Calculated properties

Within PBEsol, a neutral lanthanum monovacancy (V(La)) (next to 16 Al) in La₂AuAl₇ (space group P4mm, no. 99) (40-atom simulation cell, with respect to the elemental phases) is found to have a formation energy of 3.7 eV.
A neutral Cu-on-Al antisite in BaCu2Al3 (space group P6/mmm) (36-atom cell, from the pure elements) was studied in r2SCAN, where its formation energy equals 0.7 eV.
A neutral oxygen interstitial (Oᵢ) in CuAl₅ (space group P3̄m1, no. 164) (Cu-rich limit, 24-atom supercell) was studied in MACE-MPA-0 (machine-learned potential), where its formation energy equals -3.9 eV.
A neutral Cs vacancy in CsKZnSn (space group Ama2) (32-atom cell, from the pure elements) was studied in LDA (remark: doubtful: it includes the strain energy of another functional's geometry), where its formation energy equals 1.2 eV.
A neutral sulfur monovacancy (V(S)) (3-fold site) in BaScAuS₃ (space group Cmcm, no. 63) (36-atom simulation cell, with respect to the elemental phases) was studied in mBEEF (remark: doubtful: it includes the strain energy of another functional's geometry), where its formation energy equals 1.4 eV.
Within PET-MAD-S 1.6 (machine-learned potential), a neutral Ba-on-Rh antisite (5-fold site) in BaRh6Ge4 (space group P-6m2) (33-atom cell, from the pure elements) is found to have a formation energy of 4.0 eV.
Within LDA, the neutral oxygen self-interstitial (Oᵢ) in ScSi₂TaO₈ (space group I4̄, no. 82) (24-atom simulation cell, with respect to the elemental phases) (remark: doubtful: it includes the strain energy of another functional's geometry) is found to have a formation energy of 1.9 eV.
Within MACE-MPA-0 (machine-learned potential), a neutral Sb vacancy in AuBi2Sb (space group R-3m) (28-atom cell, from the pure elements) is found to have a formation energy of 0.3 eV.
A neutral oxygen monovacancy (V(O)) (site 2 of 3) in LiBa₅Nb₄O₁₅ (space group R3̄m, no. 166) (25-atom simulation cell, with respect to the elemental phases) was studied in SevenNet-l3i5 (machine-learned potential), where its formation energy equals 5.2 eV.
Within mBEEF, a neutral Hf-on-Al antisite (12-fold site) in HfCoAl5 (space group P4/mmm) (28-atom cell, from the pure elements) is found to have a formation energy of 0.7 eV.
Within PET-OMat-S (machine-learned potential), a neutral palladium monovacancy (V(Pd)) in CaPd₂Sn (space group P6₃/mmc, no. 194) (32-atom simulation cell, with respect to the elemental phases) is found to have a formation energy of 1.2 eV.
Within PBEsol, a neutral Ni-on-Pd antisite in WPdNi4 (space group F-43m) (24-atom cell, from the pure elements) is found to have a formation energy of 0.5 eV.
Neutral antisite lanthanum on the indium sublattice (La(In)) in La₂InSi₂ (space group P4/mbm, no. 127) (30-atom simulation cell, with respect to the elemental phases) was studied in AM05 (remark: doubtful: it includes the strain energy of another functional's geometry), where its formation energy equals 0.1 eV.
Within r²SCAN+D3(BJ)-ATM, the neutral calcium self-interstitial (Caᵢ) in ordered Sr₀.₅Ca₀.₅Ga₂O₄ (space group Imm2, no. 44) (28-atom simulation cell, with respect to the elemental phases) is found to have a formation energy of -0.9 eV.
Within PET-OMat-S (machine-learned potential), a neutral lanthanum monovacancy (V(La)) (next to 3 P and 3 Te) in La₈P₃NTe₄ (space group R3̄m, no. 166) (32-atom simulation cell, with respect to the elemental phases) is found to have a formation energy of 3.6 eV.
A neutral La-on-Sc antisite (next to 12 Al and 4 Sc) in LaSc3Al8 (space group Cm) (36-atom cell, from the pure elements) was studied in r²SCAN+SOC (remark: doubtful: it includes the strain energy of another functional's geometry), where its formation energy equals 0.5 eV.
Neutral antisite gallium on the antimony sublattice (Ga(Sb)) (site 2 of 6) in Ga₅AlSb₆ (space group Pm, no. 6) (24-atom simulation cell, with respect to the elemental phases) was studied in PBEsol, where its formation energy equals 1.1 eV.
Within HSE06, a neutral hydrogen interstitial (Hᵢ) in CoI₃ (space group C2/m, no. 12) (I-rich limit, 32-atom supercell) (remark: doubtful: it includes the strain energy of another functional's geometry) is found to have a formation energy of 0.8 eV.
A neutral rhodium monovacancy (V(Rh)) in RhCo₄Ga₅ (space group P4/mmm, no. 123) (40-atom simulation cell, with respect to the elemental phases) was studied in r2SCAN, where its formation energy equals 1.3 eV.
Within PET-OMAD-S (machine-learned potential), a neutral molybdenum monovacancy (V(Mo)) (next to 1 Mo and 7 Ta) in Ta₁₃Mo₃ (space group Amm2, no. 38) (Ta-rich limit, 32-atom supercell) is found to have a formation energy of 3.1 eV.
A neutral sulfur monovacancy (V(S)) (site 1 of 8) in SnNb₂MoS₈ (space group P3m1, no. 156) (36-atom simulation cell, with respect to the elemental phases) was studied in PET-OMat-S (machine-learned potential) (remark: doubtful: it includes the strain energy of another functional's geometry), where its formation energy equals 2.6 eV.
A neutral antimony monovacancy (V(Sb)) in Pd₃Sb₂S₂ (space group I2₁3, no. 199) (28-atom simulation cell, with respect to the elemental phases) was studied in PET-OMAD-S (machine-learned potential), where its formation energy equals 1.0 eV.
Within r2SCAN, a neutral tantalum monovacancy (V(Ta)) in ordered Ta₀.₈Nb₀.₂ (space group I4/m, no. 87) (Nb-rich limit, 25-atom supercell) is found to have a formation energy of 3.2 eV.
A neutral Ti vacancy in ZrTi3C2 (space group P-3m1) (36-atom cell, from the pure elements) was studied in r²SCAN+D3(BJ)-ATM, where its formation energy equals 4.6 eV.
Within PBEsol, a neutral carbon interstitial (Cᵢ) in Cr₅B₂Ge (space group I4/mcm, no. 140) (32-atom simulation cell, with respect to the elemental phases) is found to have a formation energy of 1.7 eV.
A neutral V-on-Ni antisite in VNi2Al (space group P4/mmm) (32-atom cell, from the pure elements) was studied in LDA (remark: doubtful: it includes the strain energy of another functional's geometry), where its formation energy equals 0.7 eV.
Within r²SCAN+D3(BJ), a neutral cadmium monovacancy (V(Cd)) (site 2 of 3) in CdS (space group R3m, no. 160) (S-rich limit, 24-atom supercell) is found to have a formation energy of 2.9 eV.
The neutral tin self-interstitial (Snᵢ) in ordered Mg₁.₅Zn₀.₅SnO₄ (space group Imm2, no. 44) (28-atom simulation cell, with respect to the elemental phases) was studied in PBEsol, where its formation energy equals 5.8 eV.
Neutral antisite indium on the gallium sublattice (In(Ga)) in InGaBP₃ (space group Imm2, no. 44) (30-atom simulation cell, with respect to the elemental phases) was studied in PBEsol, where its formation energy equals 0.9 eV.
Within r²SCAN+rVV10, neutral antisite rhenium on the niobium sublattice (Re(Nb)) (site 2 of 2) in Nb₂MoReSe₈ (space group Pmm2, no. 25) (24-atom simulation cell, with respect to the elemental phases) is found to have a formation energy of 1.2 eV.
Within PET-MAD-S 1.6 (machine-learned potential), a neutral sulfur monovacancy (V(S)) (site 1 of 2) in Ge₇S₂SeTe₄ (space group Cm, no. 8) (42-atom simulation cell, with respect to the elemental phases) is found to have a formation energy of 2.2 eV.
Within r2SCAN, a neutral rubidium monovacancy (V(Rb)) in Rb₃OI (space group P6₃/mmc, no. 194) (30-atom simulation cell, with respect to the elemental phases) is found to have a formation energy of 2.1 eV.